Y2Ni17 (P63/mmc): theory against experiment

Net moment. Calculations give 0.476 μB/atom with r²SCAN. In the lab it is 0.242 μB (saturation moment per atom, magnetic measurement).

Density. Calculations give 8.39 g/cm³ with r²SCAN. Measurements give 8.126 g/cm³ (from lattice constants).